{"compound": "hexafluorobutadiene adsorbed on Ge(100)-(2×1), with one OH and one H on each dimer, and every OH on the same side of the row", "system": "coverage 0.78 per nm², intact", "method": "HSE06-D3//r2SCAN+rVV10", "remark": "not checked against measurements; at best metastable, as a reacted form is lower in r2SCAN+rVV10", "adsorption energy (negative if bound) [eV]": -0.36}
{"compound": "RhCl(CO)2* on CO-precovered Rh(211), 7.5 CO nm⁻²", "system": "1.07 nm² cell", "method": "r2SCAN+rVV10//rev-vdW-DF2", "remark": "the same calculation in rev-vdW-DF2 missed its lab check on clean surfaces; the slab's lower magnetic state isn't used", "adsorption energy E_ads (negative = bound) [eV]": -4.00}
{"compound": "Ir(EtCp)(cod) adsorbed on Ir(211) precovered with 7.7 O per nm²", "system": "1.82 nm² cell, cod: 1,5-cyclooctadiene", "method": "rev-vdW-DF2", "remark": "this method missed its lab check on clean surfaces", "adsorption energy E_ads (negative = bound) [eV]": -2.33}
{"compound": "MoCl5 adsorbed on the Mo(321) surface precovered with 7.2 × 10^14 Cl atoms/cm²", "system": "1.11 nm² cell", "method": "RPBE//rev-vdW-DF2", "remark": "the same calculation in rev-vdW-DF2 missed its lab check on clean surfaces; the layer rearranges into a higher form than its reference, and a lower one may exist", "adsorption energy E_ads (negative = bound) [eV]": 0.54}